BiInS in C2/m was studied in r2SCAN+rVV10, where its dNN(In–S) equals 2.57 Å and its dNN(Bi–In) equals 2.85 Å. NiAs-type PtSb was studied in DFT-r2SCAN, where its first-neighbor distance r(Pt–Pt) equals 2.76 Å and its dNN(Pt–Sb) equals 2.78 Å. zirconium chromium phosphide (ZrCr5P3) in #11 was studied in DFT-r2SCAN, where its dNN(Cr–P) equals 2.29 Å and its dNN(Zr–P) equals 2.77 Å. Sc3S4 in C2/m was studied in DFT-r2SCAN, where its dNN(Sc–S) equals 2.54 Å. Within r2SCAN+rVV10, indium telluride (In4Te3) in #58 is found to have a first-neighbor distance r(In–In) of 2.78 Å and a dNN(In–Te) of 2.83 Å. Within DFT-r2SCAN, Sr2Ag2NiO2Se2 in #139 is found to have a dNN(Ni–O) of 2.05 Å, a dNN(Sr–O) of 2.58 Å and a dNN(Ag–Se) of 2.77 Å. Ba7B4S13 in #15 was studied in r2SCAN+rVV10, where its dNN(B–S) equals 1.81 Å and its dNN(Ba–S) equals 3.05 Å. Within DFT-r2SCAN, intermetallic LaAgAl in #62 is found to have a dNN(Ag–Al) of 2.69 Å and a dNN(La–Ag) of 3.18 Å. Within r2SCAN+rVV10, Te4O9 in #148 is found to have a dNN(Te–O) of 1.90 Å. Within DFT-r2SCAN, Zr4BN3 in #221 is found to have a dNN(Zr–B) of 2.33 Å and a dNN(Zr–N) of 2.33 Å. Within r2SCAN+rVV10, rubidium protactinium chloride (RbPaCl6) in #166 is found to have a dNN(Pa–Cl) of 2.55 Å and a dNN(Rb–Cl) of 3.56 Å. bismuth molybdenum oxide (BiMoO4) in #63 was studied in r2SCAN+U, where its dNN(Mo–O) equals 1.88 Å and its dNN(Bi–O) equals 2.24 Å. Au2P2Se6 in #12 was studied in r2SCAN+rVV10, where its dNN(P–Se) equals 2.16 Å and its dNN(Au–Se) equals 2.58 Å. Within r2SCAN+rVV10, intermetallic CaCo in #166 is found to have a first-neighbor distance r(Co–Co) of 2.23 Å and a dNN(Ca–Co) of 3.01 Å. Within r2SCAN+U, calcium vanadium oxide (CaV2O4) in #11 is found to have a dNN(V–O) of 1.97 Å and a dNN(Ca–O) of 2.32 Å. TiTeSe4 in #12 was studied in r2SCAN+rVV10, where its dNN(Ti–Se) equals 2.57 Å and its dNN(Te–Se) equals 2.75 Å.